Compound  System  Functional  Remark  log10 of the first-order rate coefficient at the high-pressure limit, in s⁻¹, at 200 °C  log10 of the first-order rate coefficient at the high-pressure limit, in s⁻¹, at 300 °C  log10 of the first-order rate coefficient at the high-pressure limit, in s⁻¹, at 400 °C
the gas-phase reaction Hf(tBu)(OMe)3 → HfH(OMe)3 + Me2C=CH2  -  transition-state theory on ωB97M-V//PBE0-D3(BJ)  not checked against measurements  -3.7  -0.7  1.4
gas-phase reaction BH2(OiPr) → BH3 + Me2CO  -  transition-state theory on r²SCAN-D4//PBE0-D3(BJ)  not checked against measurements; the saddle lies below the separated products  -5.2  -1.8  0.6
gas-phase reaction BiH2(OEt) → BiH3 + MeCHO  -  transition-state theory on ωB97M-V//PBE0-D3(BJ)  not checked against measurements  -9.2  -5.2  -2.4
gas-phase reaction InEt2(hmds) → InHEt(hmds) + C2H4  hmds: bis(trimethylsilyl)amido  transition-state theory on PBE0-D3(BJ)  not checked against measurements  -6.9  -3.4  -0.9
gas-phase reaction Ti(NMe2)3(OiPr) → Ti(NMe2)3(OH) + propene  -  transition-state theory on ωB97M(2)//PBE0-D3(BJ)  not checked against measurements  -16.0  -10.8  -7.1
gas-phase reaction BMe2(OiPr) → BMe2(OH) + propene  -  transition-state theory on PBE0-D3(BJ)  not checked against measurements  -13.7  -8.8  -5.4
gas-phase reaction Zn(nPr)2 → ZnH(nPr) + propene  -  transition-state theory on PBE0-D3(BJ)  not checked against measurements  -6.4  -2.9  -0.4
gas-phase reaction P(NMe2)3 → PH(NMe2)2 + MeN=CH2  -  transition-state theory on ωB97M(2)//PBE0-D3(BJ)  not checked against measurements  -16.7  -11.4  -7.6